First-principles data

1. the reaction MoOBr2* → MoBr2* + O* on Mo/Si-terminated tetragonal MoSi2(110): harmonic transition-state theory on r2SCAN+rVV10//rev-vdW-DF2 (remark: the same calculation in rev-vdW-DF2 missed its lab check on barriers) log10(k_1/s⁻¹), forward step, T = 200 °C 3.5, log10(k_1/s⁻¹), forward step, T = 300 °C 5.2, log10(k_1/s⁻¹), forward step, T = 400 °C 6.4, log10 of the reverse rate constant in s⁻¹ at 300 °C, per site at unit coverages 7.2
2. BOC(CF3)(CHC(CF3)(O))* → hfac* + B* on the Ir(100) surface, hfac: hexafluoroacetylacetonate: harmonic transition-state theory on rev-vdW-DF2 (remark: this method missed its lab check on barriers) log10(k_1/s⁻¹), forward step, T = 200 °C 1.4, log10(k_1/s⁻¹), forward step, T = 300 °C 3.4, log10(k_1/s⁻¹), forward step, T = 400 °C 4.8, log10 of the reverse rate constant in s⁻¹ at 300 °C, per site at unit coverages 3.2
3. the reaction cyclo[CCHCHCHCHCHCHCH]* → CHCHCHCHCHCCHCH* on Al/Cu-terminated η2-CuAl(001) (axes b < c < a): harmonic transition-state theory on optB88-vdW//rev-vdW-DF2 (remark: the same calculation in rev-vdW-DF2 missed its lab check on barriers) log10(k_1/s⁻¹), forward step, T = 200 °C 0.4, log10(k_1/s⁻¹), forward step, T = 300 °C 2.5, log10(k_1/s⁻¹), forward step, T = 400 °C 4.0, log10 k_r (s⁻¹) for the reverse reaction at 300 °C 2.2
4. SiCl3F(a) → SiCl3(a) + F(a) on CoSi2(110)-Co/Si: harmonic transition-state theory on RPBE//rev-vdW-DF2 (remark: the path may rise further; only an estimate, as no saddle converged; the reactant is unbound in this method, so this means little) log10(k_1/s⁻¹), forward step, T = 200 °C 2.5, log10(k_1/s⁻¹), forward step, T = 300 °C 4.1, log10(k_1/s⁻¹), forward step, T = 400 °C 5.3
5. surface reaction RhCl(CO)2(ads) → Rh(CO)2(ads) + Cl(ads) on Al/Rh-terminated RhAl(110) initially covered with CH3 at 5.9 per nm², periodic surface cell of 1.01 square nanometres: harmonic transition-state theory on rev-vdW-DF2 (remark: this method missed its lab check on clean surfaces' barriers; it may split as it lands; no saddle, as the path falls straight to the products; may be too fast, as any rise to the separated fragments isn't counted) log10(k_1/s⁻¹), forward step, T = 200 °C 13.0, log10(k_1/s⁻¹), forward step, T = 300 °C 13.1, log10(k_1/s⁻¹), forward step, T = 400 °C 13.1
6. the reaction Sc(Me-amd)Cp2* → Sc(Me-amd)(Cp)* + (Cp)* on Al/Sc-terminated Al3Sc(111) precovered with 15.3 Al per nm², 2.03 nm² cell, Me-amd: N,N'-dimethylacetamidinate: harmonic transition-state theory on rev-vdW-DF2 (remark: this method missed its lab check on clean surfaces' barriers; the surface itself rearranges; the layer rearranges into a higher form than its reference, and a lower one may exist; the path may rise further; only an estimate, as no saddle converged; may be too fast, as any rise to the separated fragments isn't counted) log10(k_1/s⁻¹), forward step, T = 200 °C 2.8, log10(k_1/s⁻¹), forward step, T = 300 °C 4.3, log10(k_1/s⁻¹), forward step, T = 400 °C 5.4, log10 of the reactive sticking coefficient at 300 °C -6.1
7. Ta–Br bond cleavage in TaBr* on Al-terminated Al3Ta(110) precovered to 9.3 C per nm², periodic surface cell of 1.4 square nanometres: harmonic transition-state theory on r2SCAN+rVV10//rev-vdW-DF2 (remark: the same calculation in rev-vdW-DF2 missed its lab check on clean surfaces' barriers; the surface itself rearranges; an adsorbed state may be short-lived; the layer has a lower arrangement that the search missed; the search may have missed a lower arrangement of the layer; may include a further rebuilding of the surface) log10(k_1/s⁻¹), forward step, T = 200 °C -3.9, log10(k_1/s⁻¹), forward step, T = 300 °C -1.1, log10(k_1/s⁻¹), forward step, T = 400 °C 0.9
8. reaction Ru(acac)2(CO)2* → Ru(CH3C(O)CC(CH3)O)(acac)(CO)2* + H* on Al-terminated RuAl(100) precovered with 4.3 C2H5 per nm², 1.61 nm² cell, acac: acetylacetonate: harmonic transition-state theory on r2SCAN+rVV10//rev-vdW-DF2 (remark: the same calculation in rev-vdW-DF2 missed its lab check on clean surfaces' barriers; may be too fast, as any rise to the separated fragments isn't counted) log10(k_1/s⁻¹), forward step, T = 200 °C 10.0, log10(k_1/s⁻¹), forward step, T = 300 °C 10.6, log10(k_1/s⁻¹), forward step, T = 400 °C 11.0
9. CH2NH2* → CH2* + NH2* on Al-terminated Ni2Al3(10-11): harmonic transition-state theory on r2SCAN+rVV10//rev-vdW-DF2 (remark: the same calculation in rev-vdW-DF2 missed its lab check on barriers) log10(k_1/s⁻¹), forward step, T = 200 °C -0.5, log10(k_1/s⁻¹), forward step, T = 300 °C 2.1, log10(k_1/s⁻¹), forward step, T = 400 °C 3.9, log10 of the reverse rate constant in s⁻¹ at 300 °C, per site at unit coverages -8.9
10. reaction Al(Cp)* → Al* + (Cp)* on Al-terminated D023-ZrAl3(110): harmonic transition-state theory on RPBE//rev-vdW-DF2 log10(k_1/s⁻¹), forward step, T = 200 °C 4.9, log10(k_1/s⁻¹), forward step, T = 300 °C 6.2, log10(k_1/s⁻¹), forward step, T = 400 °C 7.2, log10 of the reverse rate constant in s⁻¹ at 300 °C, per site at unit coverages 6.8, log10 of the reactive sticking coefficient at 300 °C -0.3
11. elementary step AlHI2* + * → AlHI* + I* on NiAl(100) with Al termination: harmonic transition-state theory on rev-vdW-DF2 (remark: this method missed its lab check on barriers; the saddle has no imaginary mode on a rigid slab; an earlier saddle may be higher) log10(k_1/s⁻¹), forward step, T = 200 °C 12.6, log10(k_1/s⁻¹), forward step, T = 300 °C 12.6, log10(k_1/s⁻¹), forward step, T = 400 °C 12.6, log10 of the reverse rate constant in s⁻¹ at 300 °C, per site at unit coverages 9.7, log10 of the reactive sticking coefficient at 300 °C 0.0
12. surface step Rh(acac)2* + O* → Rh(acac)* + CH3C(O)2CHC(CH3)O* on the rhodium (100) surface, acac: acetylacetonate: harmonic transition-state theory on RPBE//rev-vdW-DF2 (remark: the barrier may be too low, as DFT didn't follow the whole path; DFT didn't follow the whole path) log10 of the forward reaction rate per site in s⁻¹ at unit coverages and 200 °C 2.1, log10 of the forward reaction rate per site in s⁻¹ at unit coverages and 300 °C 4.2, log10 of the forward reaction rate per site in s⁻¹ at unit coverages and 400 °C 5.8, log10 of the reverse rate constant in s⁻¹ at 300 °C, per site at unit coverages 6.4
13. decomposition of surface-bound MoO2I2 to surface-bound MoO2I and I on Mo(321) with 7.2 coadsorbed CO per nm², periodic surface cell of 1.11 square nanometres: harmonic transition-state theory on optB88-vdW//rev-vdW-DF2 (remark: the same calculation in rev-vdW-DF2 missed its lab check on clean surfaces' barriers; the layer rearranges into a higher form than its reference, and a lower one may exist; it may split as it lands; the saddle has no imaginary mode on a rigid slab; the surface itself rearranges; may be too fast, as any rise to the separated fragments isn't counted) log10(k_1/s⁻¹), forward step, T = 200 °C 11.8, log10(k_1/s⁻¹), forward step, T = 300 °C 11.9, log10(k_1/s⁻¹), forward step, T = 400 °C 12.0
14. surface reaction SiH2Cl2(ads) → SiH2Cl(ads) + Cl(ads) on Ni/Si-terminated NiSi(111) initially covered with CH2CHCH2 at 1.7 per nm², periodic surface cell of 1.16 square nanometres: harmonic transition-state theory on rev-vdW-DF2 (remark: this method missed its lab check on clean surfaces' barriers; the saddle is mainly another motion than the bond's breaking) log10(k_1/s⁻¹), forward step, T = 200 °C 11.0, log10(k_1/s⁻¹), forward step, T = 300 °C 11.1, log10(k_1/s⁻¹), forward step, T = 400 °C 11.1, log10 of the reverse rate constant in s⁻¹ at 300 °C, per site at unit coverages -0.8
15. Ru(CH2CHCHCH2)(CO)3* → Ru(CO)3* + CH2CHCHCH2* on CO/Ru(0001) (CO precoverage = 7.5 nm⁻²), periodic surface cell of 1.59 square nanometres: harmonic transition-state theory on rev-vdW-DF2 (remark: this method missed its lab check on clean surfaces' barriers; the saddle has no imaginary mode on a rigid slab; may be too fast, as any rise to the separated fragments isn't counted) log10(k_1/s⁻¹), forward step, T = 200 °C -0.6, log10(k_1/s⁻¹), forward step, T = 300 °C 1.9, log10(k_1/s⁻¹), forward step, T = 400 °C 3.7, log10(reaction probability per collision from the gas) at 300 °C, site blocking by the layer ignored 0.0
16. Hf(HI)(NH)I3* → Hf(NH)I3* + HI* on Hf/N-terminated HfN(100): harmonic transition-state theory on RPBE//rev-vdW-DF2 (remark: freeing the products takes more than this barrier; a reactant or product has no intact minimum) log10(k_1/s⁻¹), forward step, T = 200 °C 12.2, log10(k_1/s⁻¹), forward step, T = 300 °C 12.3, log10(k_1/s⁻¹), forward step, T = 400 °C 12.3
17. CH2CCHCCH2_ad → CH2CCCCH2_ad + H_ad on the (010) facet of ScSi terminated by both Sc and Si (axis lengths c < a < b): harmonic transition-state theory on rev-vdW-DF2 (remark: this method missed its lab check on barriers) log10(k_1/s⁻¹), forward step, T = 200 °C -0.2, log10(k_1/s⁻¹), forward step, T = 300 °C 2.2, log10(k_1/s⁻¹), forward step, T = 400 °C 3.8, log10 of the reverse rate constant in s⁻¹ at 300 °C, per site at unit coverages 2.3
18. CH3CH(CH3)N* dissociating to CH3C(CH3)N* + H* on Al/Cu-terminated θ-CuAl2(101): harmonic transition-state theory on RPBE//rev-vdW-DF2 log10(k_1/s⁻¹), forward step, T = 200 °C -0.7, log10(k_1/s⁻¹), forward step, T = 300 °C 1.7, log10(k_1/s⁻¹), forward step, T = 400 °C 3.4, log10 of the reverse rate constant in s⁻¹ at 300 °C, per site at unit coverages 2.4
19. Ru(CO)4* → Ru(CO)3* + CO* on Si-precovered (14.4 nm⁻²) Ru/Si-terminated CsCl-type RuSi(110), periodic surface cell of 0.97 square nanometres: harmonic transition-state theory on optB88-vdW//rev-vdW-DF2 (remark: the same calculation in rev-vdW-DF2 missed its lab check on clean surfaces' barriers; an adsorbed state may be short-lived; may be too fast, as any rise to the separated fragments isn't counted) log10(k_1/s⁻¹), forward step, T = 200 °C 8.2, log10(k_1/s⁻¹), forward step, T = 300 °C 8.8, log10(k_1/s⁻¹), forward step, T = 400 °C 9.2
20. reaction H2* → 2 H* on Al-terminated γ-TiAl(110) precovered with 7.3 I per nm², periodic surface cell of 1.37 square nanometres: harmonic transition-state theory on rev-vdW-DF2 (remark: this method missed its lab check on clean surfaces' barriers; the surface itself rearranges; the layer rearranges into a lower form than its reference; an adsorbed state may be short-lived; counts from the reactant's rearranged layer; the search may have missed a lower arrangement of the layer; may include a further rebuilding of the surface; the saddle is mainly another motion than the bond's breaking) log10(k_1/s⁻¹), forward step, T = 200 °C 1.8, log10(k_1/s⁻¹), forward step, T = 300 °C 3.3, log10(k_1/s⁻¹), forward step, T = 400 °C 4.3, log10 of the reverse rate constant in s⁻¹ at 300 °C, per site at unit coverages -9.9
21. H loss from SiH2I2* to give SiHI2* and H* on the Si-terminated (111) facet of C54-type TiSi2 already carrying 8.8 Si adatoms per nm², periodic surface cell of 1.36 square nanometres: harmonic transition-state theory on rev-vdW-DF2 (remark: this method missed its lab check on clean surfaces' barriers) log10(k_1/s⁻¹), forward step, T = 200 °C 5.2, log10(k_1/s⁻¹), forward step, T = 300 °C 6.5, log10(k_1/s⁻¹), forward step, T = 400 °C 7.4, log10 of the reverse rate constant in s⁻¹ at 300 °C, per site at unit coverages 1.1, log10 of the reactive sticking coefficient at 300 °C -5.9
22. surface reaction Si2H6(a) → SiH3SiH2(a) + H(a) on the Si termination of TaSi2(10-12) in the presence of 11.8 preadsorbed Si atoms per nm², periodic surface cell of 1.53 square nanometres: harmonic transition-state theory on rev-vdW-DF2 (remark: this method missed its lab check on clean surfaces' barriers) log10(k_1/s⁻¹), forward step, T = 200 °C 5.7, log10(k_1/s⁻¹), forward step, T = 300 °C 6.8, log10(k_1/s⁻¹), forward step, T = 400 °C 7.6, log10 of the reverse rate constant in s⁻¹ at 300 °C, per site at unit coverages -3.0, log10 of the reactive sticking coefficient at 300 °C -4.7
23. the reaction SiH* → H* + Si* on Si-terminated Mo3Si(110) precovered with 5.9 O per nm², 1.35 nm² cell: harmonic transition-state theory on optB88-vdW//rev-vdW-DF2 (remark: the same calculation in rev-vdW-DF2 missed its lab check on clean surfaces' barriers; the layer rearranges into a higher form than its reference, and a lower one may exist) log10(k_1/s⁻¹), forward step, T = 200 °C 7.9, log10(k_1/s⁻¹), forward step, T = 300 °C 8.8, log10(k_1/s⁻¹), forward step, T = 400 °C 9.4, log10 of the reverse rate constant in s⁻¹ at 300 °C, per site at unit coverages 9.8
24. reaction CoCp(CO)2* → Co(CO)2* + (Cp)* on Co/Si-terminated CoSi(100) precovered with 6.4 Cl per nm², periodic surface cell of 1.56 square nanometres: harmonic transition-state theory on RPBE//rev-vdW-DF2 (remark: the surface itself rearranges; the layer rearranges into a higher form than its reference, and a lower one may exist; DFT didn't follow the whole path; may be too fast, as any rise to the separated fragments isn't counted; the reactant is unbound in this method, so this means little) log10(k_1/s⁻¹), forward step, T = 200 °C -4.6, log10(k_1/s⁻¹), forward step, T = 300 °C -1.5, log10(k_1/s⁻¹), forward step, T = 400 °C 0.7